tetragonal (P42/nmc) ZrO2 with Y on 12.5% of the cation sites and compensating vacancies on 3.12% of the O sites (clamped to the polar phase's (001) plane at +2% biaxial strain, in its own lowest orientation, one quasi-random Zr28Y4O62 cell) was studied in r2SCAN+rVV10 (remark: this method missed its lab check; the tetragonal cell is distorted, and is tetragonal only on average), where its mean static dielectric constant at fixed strain equals 31.1, its strain-clamped static relative permittivity normal to the film, fourfold axis perpendicular to the film normal equals 34.8, its lowest principal clamped static permittivity ε^S equals 22.1, its intermediate principal static dielectric constant (strain-clamped) equals 34.7 and its largest principal low-frequency dielectric constant, clamped (fixed strain) equals 36.6.
ZrO2, tetragonal, S.G. P42/nmc (in-plane lattice fixed to the polar phase's (101) plane at -1% biaxial strain, most stable orientation of this phase) was studied in r2SCAN+rVV10 (remark: this method missed its lab check), where its mean static dielectric constant at fixed strain equals 42.7, its clamped out-of-plane static dielectric constant, with the fourfold axis tilted about 45° from the normal equals 39.3, its lowest principal clamped static permittivity ε^S equals 18.1, its intermediate principal static dielectric constant (strain-clamped) equals 52.1 and its largest principal low-frequency dielectric constant, clamped (fixed strain) equals 58.0.
Within r2SCAN+rVV10 with PBEsol's Born charges and ε∞, a rocksalt MgO/BeO (001) superlattice (7 and 1 cation planes in turn, stress-free, space group P21, pseudocubic axes a ≤ b, single domain at 0 K and fixed strain) (remark: not checked against measurements; functionals give different space groups; r2SCAN+rVV10 misses the rise in permittivity seen in real (Be,Mg)O films) is found to have an average static dielectric constant of 9.84, a static dielectric constant along the stacking direction of 10.9, a static relative permittivity along the a axis of 9.23, a static κ along the b axis of 9.42 and a zero-frequency relative permittivity for E ∥ c of 10.9.
perovskite-phase SrTiO3 with La occupying 1 of the Sr sites and Al occupying 1 of the Ti sites in 4 formula units (most stable arrangement found, (001)-oriented film, +1% in-plane biaxial strain, P1 symmetry, pseudocubic a ≤ b, monodomain, clamped-cell response at 0 K) was studied in LDA (remark: the same calculation in r2SCAN+rVV10 missed its lab check; for one orientation of the dopants; the cell is polar, so this may be a frozen ferroelectric's response; omits the quantum motion that keeps real SrTiO3 non-polar), where its average static dielectric constant equals 128, its static k value in the film thickness direction equals 53.1, its static relative permittivity along the a axis equals 160, its static κ along the b axis equals 172 and its zero-frequency relative permittivity for E ∥ c equals 53.1.